Computed values

c-BN, Cr atom occupying a B lattice site (Cr(B)), charge -1, spin 2, about Cs symmetry, nucleus: N with 3 B at 1.50 to 1.51 Å and 1 Cr at 1.84 Å, 1.84 Å from the atom with the most spin
functional: hybrid DFT (HSE06)
¹⁴N A-tensor eigenvalue of smallest magnitude: -2.62 MHz
intermediate-magnitude principal value of the ¹⁴N hyperfine tensor: -2.65 MHz
¹⁴N HFC tensor principal value of greatest magnitude: -3.86 MHz
core-polarization contribution to the ¹⁴N isotropic hyperfine coupling constant: 0.39 MHz

ZnSe, Cu atom occupying a Zn lattice site (Cu(Zn)), total magnetic moment 1 μB for q = 0 and 0 μB for q = -1
functional: HISS
remark: this method missed its lab check
acceptor ionization energy (0/1-): 0.72 eV
(0/1-) defect level below the bottom of the conduction band: 2.14 eV
measured: ZnSe (F-43m): defect level above the valence band = 0.6 eV (for Cu, deep acceptor), defect level below the conduction band = 1.98 eV (single crystal, for Cu, acceptor, Cu on Zn site, singly negative to neutral)

bare surface of amorphous InGaZnO4, reaction ZnEt2 → ZnEt* + Et* (dissociative adsorption), simulation box cross-sectional area: 1.16 nm2
functional: r²SCAN+rVV10
remark: one patch of a glass that a learned potential made
ZPE correction to E_ads (before reaction): -0.01 eV
ZPE correction to ΔE_r, separated reactants → product: 0.00 eV

SiMe3(NMe2) adsorbed on bare TaC(100), 0.78 intact molecules per nm²
functional: rev-vdW-DF2
remark: the same calculation in r2SCAN+rVV10 missed its lab check
E_ad (negative values indicate attraction to the surface): -1.11 eV

diffusion of the pair of substitutional Cl and a vacancy on Si sites along the coincidence interface of Si-terminated CoSi2(111) with β-Si3N4(0001), 4:1 lattice match, 0° rotation, strains of -1.2% and -1.2% in Si3N4
functional: RPBE
remark: the same calculation in r2SCAN missed its lab check; an idealized interface; depends on the coverage, as the cell is narrow
segregation energy referenced to the identical defect in bulk CoSi2 (negative values favor segregation): -1.47 eV

hexagonal La2O3 (P-3m1), Ge on La's site next to Ge on La's site, charge -2, on the O site with 4 La at 2.37 to 2.45 Å
functional: DFT (r2SCAN)
remark: such values missed their lab check
O 1s binding energy shift relative to defect-free bulk in the initial-state approximation (single atom 1.0 Å from the defect centre): 0.04 eV
O 1s binding energy shift relative to defect-free bulk in the initial-state approximation (single atom 2.6 Å from the defect centre): -0.40 eV
O 1s binding energy shift relative to defect-free bulk in the initial-state approximation (single atom 2.8 Å from the defect centre): 0.30 eV
O 1s binding energy shift relative to defect-free bulk in the initial-state approximation (single atom 3.0 Å from the defect centre): 0.38 eV
O 1s binding energy shift relative to defect-free bulk in the initial-state approximation (single atom 3.2 Å from the defect centre): -0.47 eV
O 1s binding energy shift relative to defect-free bulk in the initial-state approximation (single atom 3.3 Å from the defect centre): -0.21 eV

amorphous Ga2O3, O atom (bonded to 3 Ga at 1.78 to 1.93 Å), no defects, quench #6
functional: DFT (r2SCAN)
remark: such values missed their lab check; a learned potential made the glass
C_Q (e²qQ/h) of ¹⁷O: 5.63 MHz
EFG asymmetry parameter η: 0.20

rhombohedral perovskite LaAlO3, Sb atom occupying an Al lattice site (Sb(Al)), total magnetic moment 0 μB for q = +2 and 1 μB for q = +1
functional: hybrid DFT (HSE06)
remark: one charge is never the lowest (negative U); such values missed their lab check
reorganisation energy λ for q = +2, starting at the q = +1 equilibrium geometry: 1.64 eV
Huang–Rhys factor on the q = +2 potential energy surface, starting from the q = +1 structure: 23
effective phonon energy ħΩ in charge state +2, along the +2/+1 configuration coordinate: 69 meV
effective phonon energy ħΩ in charge state +1, along the +2/+1 configuration coordinate: 65 meV
emission bandwidth at 0 K for hole capture by a center of charge +1: 0.75 eV

H-precovered GaN(000-1), reaction GaCl(g) + H* → GaHCl* (insertion in a surface bond) at a surface N atom, H adatoms at 0.75 per surface atom, 1.05 nm² cell
functional: HSE06-D3(BJ)//r²SCAN+rVV10
remark: not checked against measurements
energy of adsorption before reaction, with negative values for bound states: -1.68 eV
energy change on going from the separated reactants to the product: -1.06 eV

m-ZrO2, Ga atom occupying a Zr lattice site paired with a Ti atom occupying a Zr lattice site (Ga(Zr)–Ti(Zr)), charge 0, spin 1/2, about C1 symmetry, nucleus: Ti with 7 O at 1.85 to 2.48 Å, part of the defect, 1.96 Å from the atom with the most spin
functional: hybrid DFT (HSE06)
remark: transition-metal guests' couplings missed their lab check; a lower, rearranged state exists; much of the isotropic part may be the PAW potential's error; the orbital term is left out, and may be large
⁴⁷Ti Fermi contact term a_iso: 4.68 MHz

clean (010)-oriented NiSi surface (Pnma convention, b shorter than a and c), N atom (bonded to 2 C and Zr, and to Si of the surface; one of 2 alike) of intact adsorbed Zr(NMe2)4, surface concentration Γ = 0.44 nm⁻²
functional: RPBE ΔSCF on r²SCAN+rVV10 geometries
remark: its lab check passed, but had no case like this; the thin slab distorts; the surface is metastable, as it has a lower form; partly dissociated, with a bond stretched by over 18%
N 1s core-level binding energy relative to E_F (calibrated against one experimental peak): 399.01 eV

amorphous In-Ga oxide (In:Ga = 1:1), In atom (bonded to 6 O and 1 H; to 6 O without the defect; 2.30 Å from the defect) at interstitial H (charge -1; as H on metal; nearest metals Ga at 1.8 Å, In at 2.1 Å, In at 2.3 Å, In at 3.0 Å and Ga at 3.3 Å)
functional: HSE06 on r²SCAN geometries
remark: such values missed their lab check, which had only other elements; a learned potential made the glass; usually not the lowest form at this charge
indium-115 quadrupolar coupling C_Q: -204 MHz

otherwise clean 2×1 surface of fully strained Si0.5Ge0.5(001) on Si, in-plane strain −2.0%, reaction SbH* → Sb* + H* (decomposition of an adsorbed fragment; the group's H moves to a surface Ge atom that is bonded to its site) bridging neighbouring atoms of two dimers in one row (Si and Si), slab model with a 2.36 nm² lateral cell
functional: transition-state theory on RPBE//r²SCAN+rVV10
remark: r2SCAN+rVV10 missed its lab check on barriers; one random arrangement of the alloy; the reference surface relaxed to a lower form
log10 of the rate constant in s⁻¹ at 400 °C: 8.2
log10 of the rate constant in s⁻¹ at 600 °C: 9.2
log10 of the rate constant in s⁻¹ at 800 °C: 9.9
log10 of the rate constant in s⁻¹ at 1000 °C: 10.3

α-cristobalite SiO2(101) with 4.9 single silanols per nm², C atom (in a molecule with no bond to the surface; bonded to 3 H and C; one of 2 alike) of intact adsorbed SiMe3(NEt2), coverage 0.61 per nm²
functional: HSE06 ΔSCF on r²SCAN+rVV10 geometries
remark: not checked against measurements
core-level C 1s binding-energy shift (relative to C bonded to 3 H and C in gaseous SiMe3(NEt2)): -0.03 eV

transition state for the protolysis reaction InCl3 + CH3C(O)OH → In(CH3C(O)O)Cl2 + HCl in the gas phase, on the singlet potential energy surface
functional: ωB97X-D3(BJ)
absolute frequency of the imaginary mode: 142 cm-1
sum of Hirshfeld charges on the atoms of the first reactant: 0.10 e

the gas-phase dissociative electron attachment e⁻ + P(NEt2)2(OH) → P(NEt2)(OH)⁻ + NEt2
functional: PBE0-D3(BJ)//ωB97X-D3(BJ)
remark: not checked against measurements
thermochemical threshold at 0 K: 2.41 eV

reaction Ir(EtCp)(chd)* → Ir(EtCp)* + chd* on Ir(211), chd: 1,3-cyclohexadiene
functional: rev-vdW-DF2
remark: this method missed its lab check; an adsorbate's ring lies on the surface, and has nearly left its metal; no saddle was found on the path
E_a along the proposed path (from the adsorbed reactant): 0.78 eV

transition state 2 in the HF-induced rupture of the Si-C bond in Si(OH)3-CH3 (cluster representing a low-k organosilicate) in water, 4 further explicit waters, etchant at 1 mol/L, associative path; at this point: Si-C breaks and 4 H transfers
functional: B3LYP-D4/C-PCM
length of the Si–C bond to the leaving group: 2.073 Å
imaginary-mode frequency ν_i (magnitude): 1287 cm-1

the aqueous cleavage of the Si-O bond of Si(OSiH3)2(OH)-OH (a cluster model of SiO2) by F⁻ with NH4⁺, 3 further explicit waters, etchant at 1 mol/L, its parts already together, associative path
functional: ωB97M-V/C-PCM//B3LYP-D4
remark: this method missed its lab check
ΔG(isolated reactants → TS3) at 25 °C with Si-O bond breaking and H transfer in TS3: 51.3 kJ mol⁻¹
Gibbs free energy change from the separated reactants to the product complex at 25 °C: 20.4 kJ mol⁻¹

the intermediate in the aqueous cleavage of the Si-C bond of Si(OSiH3)2(OH)-CH3 (a cluster model of a low-k organosilicate) by two HF, 3 further explicit waters, etchant at 1 mol/L, its parts already together, associative path; at this point: adduct
functional: B3LYP-D4/C-PCM
length of the Si–C bond to the leaving group: 1.865 Å
length of the new Si-F bond: 1.745 Å
entering group–reaction centre–leaving group bond angle: 95 degrees

Mg in place of one Ru atom 4.4 Å below the Ru(10-11) surface
functional: BEEF-vdW on rescaled rev-vdW-DF2 geometries
remark: the same calculation in rev-vdW-DF2 missed its lab check on pure metals
E_sub (Mg replacing Ru, solid Mg and Ru as references): 0.54 eV

IrSi (No. 62), structure type MnP, lattice parameters b < a < c, [001] tensile test under uniaxial stress conditions
functional: DFT (r2SCAN)
remark: not checked against measurements
ε_eng at peak tensile stress: 17.5 %

MoH2(EtCp)2 adsorbed on Mo(110) precovered with 1.7 (EtCp) per nm², 1.75 nm² cell
functional: rev-vdW-DF2
remark: this method missed its lab check on clean surfaces; an adsorbate's ring lies on the surface, and has nearly left its metal
adsorption energy, with more negative values meaning stronger binding: -3.94 eV

4H-SiC, P atom occupying a C lattice site paired with a Sc atom occupying a Si lattice site (P(C)–Sc(Si)), ground-state structure at each charge state q
functional: DFT (r2SCAN)
remark: not checked against measurements
minimum principal component of the elastic dipole tensor for q = 0 (positive = expansive): 16.0 eV
second-largest principal component of the elastic dipole tensor for charge state 0 (positive if the defect expands the lattice): 35.5 eV
P_1 in the 0 charge state (elastic dipole principal values ordered P_1 ≥ P_2 ≥ P_3, positive for dilatation of the crystal): 35.5 eV